{"formula": "Sc3Pd4Ag", "sg": "R-3m, No. 166", "xc": "r²SCAN", "N(EF) [per eV per atom]": 0.62}
{"formula": "BaLaCuTeSe2", "sg": "Cmcm", "xc": "r2SCAN+rVV10", "principal EFG component Vzz at the Ba site [×10²¹ V/m²]": -4.92, "quadrupole asymmetry parameter for barium": 0.54, "absolute value of the nuclear quadrupole coupling constant of barium [MHz]": 28.1, "highest Ba NQR frequency [MHz]": 14.7, "principal EFG component Vzz at the La site [×10²¹ V/m²]": 3.74, "quadrupole asymmetry parameter for lanthanum": 0.77}
{"formula": "BaCu5In", "sg": "I-4m2, No. 119", "xc": "r²SCAN", "distance between nearest copper atoms [Å]": 2.46, "shortest Cu–In distance [Å]": 2.67, "shortest Ba–Cu distance [Å]": 3.01}
{"formula": "MnCo5Pt6", "sg": "P2/m, No. 10", "xc": "r²SCAN", "Mn spin moment magnitude (with SOC) [μB]": 3.87, "Co spin moment magnitude (with SOC) [μB]": 2.21, "Pt spin moment magnitude (with SOC) [μB]": 0.35, "net spin magnetisation including spin-orbit coupling [μB per formula unit]": 16.42}
{"formula": "EuRu2As2", "sg": "I4/mmm, No. 139", "xc": "r²SCAN", "modulus of rigidity [GPa]": 49.6, "Poisson's ratio (μ)": 0.25, "volumetric mass density [g/cm3]": 8.90, "bulk modulus (K) [GPa]": 62.7, "universal elastic anisotropy index": 2.3, "Pugh's ratio B/G": 1.63}
{"formula": "Sr3CoRuO6", "sg": "C2/c", "xc": "HSE", "calculated energy band gap [eV]": 2.15}
{"formula": "K4CdO3", "sg": "Cc, No. 9", "xc": "r²SCAN", "formation energy relative to the convex hull [meV atom⁻¹]": 39, "energy of cohesion [eV/atom]": 2.86, "volumetric mass density [g/cm3]": 2.99}
{"formula": "TaMnSi", "sg": "Amm2, No. 38", "xc": "r²SCAN", "modulus of rigidity [GPa]": 112, "Young's modulus of elasticity [GPa]": 275, "Poisson's ratio (μ)": 0.23, "volumetric mass density [g/cm3]": 10.4, "bulk modulus (K) [GPa]": 168, "universal elastic anisotropy index": 1.1}
{"formula": "CuMgF5", "sg": "Immm, No. 71", "xc": "r²SCAN", "highest spin moment in any atom-centred sphere [μB]": 1.18}
{"formula": "Ba2Pt6InGa", "sg": "R-3m, No. 166", "xc": "r²SCAN", "N_5d(EF) of Ba in states/(eV·Ba atom)": 0.13, "N_5d(EF) of Pt in states/(eV·Pt atom)": 0.16, "N_5s(EF) of In in states/(eV·In atom)": 0.015, "N_5p(EF) of In in states/(eV·In atom)": 0.13, "N_4s(EF) of Ga in states/(eV·Ga atom)": 0.010, "N_4p(EF) of Ga in states/(eV·Ga atom)": 0.21}
{"formula": "Y6RuTe2", "sg": "P-62m, No. 189", "xc": "r2SCAN+rVV10", "electron occupation of the 5p subshell per tellurium atom": 4.4, "occupied Te 5p band centre relative to EF [eV]": -4.40}
{"formula": "CsNaNpBr5", "sg": "C2/c", "xc": "r2SCAN+U", "saturation magnetic polarisation Js [T]": 0.14}
{"formula": "NaFe2(HPO4)(PO4)", "sg": "P-1", "xc": "HSE", "calculated lowest direct bandgap [eV]": 3.83}
{"formula": "Sr18Ni13O42", "sg": "P1, No. 1", "xc": "r2SCAN+U", "hole effective mass mh* at 3° from the (001) normal [m0]": 28}
{"formula": "FeNpTiO6", "sg": "P42nm", "xc": "r2SCAN+U shifted to the HSE06 gap", "ordinary refractive index at 589 nm": 2.63, "index of refraction for c-polarized light (589 nm)": 2.97}
{"formula": "LaY2Ga", "sg": "P4/mmm, No. 123", "xc": "r²SCAN", "highest spin moment in any atom-centred sphere [μB]": 0.35}